| Formula | System | Method | Remark | Lower end of the estimated range of log10 of the Cu(111) versus hydroxylated Si<sub>3</sub>N<sub>4</sub> uptake-rate ratio at 150 °C | Lower end of the estimated range of log10 of the Cu(111) versus hydroxylated Si<sub>3</sub>N<sub>4</sub> uptake-rate ratio at 350 °C | Upper bound of log10 of the Cu(111)-to-hydroxylated-Si<sub>3</sub>N<sub>4</sub> uptake-rate ratio at 150 °C | Upper bound of log10 of the Cu(111)-to-hydroxylated-Si<sub>3</sub>N<sub>4</sub> uptake-rate ratio at 350 °C |
|---|---|---|---|---|---|---|---|
| bare Cu(111) versus β-Si3N4(0001) with 6.0 OH and 6.0 NH per nm² | initial uptake of HfCl4 after the inhibitor 3-hexyne (100 Pa; a layer with a one-molecule gap in each cell wherever it stays), precursor at 10 Pa | transition-state theory on rev-vdW-DF2//r2SCAN+rVV10 (no better than guessing on published processes) | this method missed its lab check on sticking probabilities; first steps on ideal surfaces, not a film's selectivity; the limits are for a further step that takes 1 s or no time; the slab has a lower form; this approach missed its lab check on selectivity; uptake on hydroxylated Si3N4 may be too low | -8.8 | -3.3 | 9.2 | 7.7 |